First-principles data

According to PBEsol, an isolated sheet of CdI2 has an ionization energy of 6.28 eV.
At the LAK level, TlGaBi2 (P4/mmm) (+1.6% uniaxial strain along [100]) shows a density of states within about 0.2 eV of the Fermi level of 0.486 states/eV per atom and a uniaxial stress, positive in tension of 0.428 GPa.
At the PBE level, an isolated sheet of VWS4 (in-plane εxx = εyy = +2.4%) shows a lowest optical phonon at the zone centre (negative if imaginary) of 137.6 cm⁻¹.
At the LDA level, a sheet of SnScSbTe4 shows a hole mass (harmonic mean over directions) of 0.146 m_e.